DFT results

| crystal | case | theory | remark | result |
|---|---|---|---|---|
| the gas-phase reaction TiCl3(NEtMe) → TiCl3 + NEtMe | - | a collision-limit estimate on ωB97M(2)//PBE0-D3(BJ) | not checked against measurements | log10 k∞ (s⁻¹), upper bound, 200 °C -15.6; log10 k∞ (s⁻¹), upper bound, 300 °C -9.5; log10 k∞ (s⁻¹), upper bound, 400 °C -5.3 |
| amorphous InGaZnO_x (In/Ga/Zn molar ratio 3/2/1) | In atom (neighbours O at 2.14, 2.14, 2.19, 2.19, 2.25 and 2.29 Å; nearest metal Ga at 3.20 Å; 4.66 Å from the defect) at an O vacancy (charge +1; the missing O was bonded to 1 In and 2 Ga; nearest metals Ga at 1.8 Å, Ga at 2.1 Å, In at 2.6 Å, Ga at 3.3 Å and Zn at 3.6 Å) | r2SCAN | not checked against measurements; a learned potential made the glass; it may ionize in a larger cell; this method's Ga and In couplings were 30 to 70% too small in two measured radicals; the isotropic part lacks core polarization; this form is never the stable one in HSE06 | isotropic hyperfine parameter a for In-115 127 MHz; ¹¹⁵In HFCC (smallest-magnitude principal component) 126 MHz; principal value of A(¹¹⁵In) with the second-largest magnitude 126 MHz; principal hyperfine parameter Aii of ¹¹⁵In (largest in magnitude) 131 MHz |
| an isolated pair of neutral Cr and Ir atoms | lowest electronic state found | scalar-relativistic r²SCAN | - | excitation energy from the lowest to the next electron configuration found at 0.9 Å 0.72 eV; excitation energy from the lowest to the next electron configuration found at 1 Å 0.36 eV; excitation energy from the lowest to the next electron configuration found at 1.1 Å 0.11 eV; excitation energy from the lowest to the next electron configuration found at 1.2 Å 0.23 eV; excitation energy from the lowest to the next electron configuration found at 1.3 Å 0.54 eV; excitation energy from the lowest to the next electron configuration found at 1.4 Å 0.81 eV |
| amorphous Al₂O₃ surface with an OH density of 7.2 nm⁻² | full inhibitor layer of butylsilane (bound by SiH3(nBu) + H* → SiC4H11* + H2), 1.11 nm² cell, 2.7 molecules per nm² | r²SCAN+rVV10 | one patch of a glass that a learned potential made; sensitive to the site; the slab has a lower form | largest opening diameter after removal of the most weakly bound molecule 4.1 Å; fractional surface coverage by the molecules' van der Waals spheres 0.85; diameter of the largest gap in the layer 1.9 Å; average height of each molecule's highest atom above the surface 4.4 Å |
| polar Pca2₁ phase of Hf₀.₅Zr₀.₅O₂ with 3.12 cat.% Sr and compensating vacancies on 1.56% of O sites | (001) film at 0% biaxial strain, one quasi-random Zr16Hf15SrO63 cell, single domain, axis 1 the long one and 3 along the polarization as counted from fluorite | r²SCAN+rVV10 | not checked against measurements | stiffness coefficient C44 89 GPa; stiffness coefficient C55 86 GPa; stiffness coefficient C66 120 GPa |
| the gas-phase ion-pair formation e⁻ + WCl5(NHMe) → WCl4(NHMe)⁺ + Cl⁻ + e⁻ | - | r²SCAN-D4//ωB97X-D3(BJ) | not checked against measurements | thermodynamic threshold (T = 0 K) 6.65 eV |
| gaseous Y(MeCp) | name: (methylcyclopentadienyl)yttrium | r²SCAN-D4//ωB97X-D3(BJ) | a ground state's spin is unsure | E(triplet) − E(singlet) -0.20 eV |
| F2 adsorbed on Si(111), with one H on each top Si atom | coverage 0.87 per nm², reacted: split into 2 × F (on Si), 1 F-F bond opened | RPBE-D3//r²SCAN+rVV10 | not checked against measurements | reactive adsorption energy relative to the gas-phase molecule (negative = exothermic) -6.55 eV |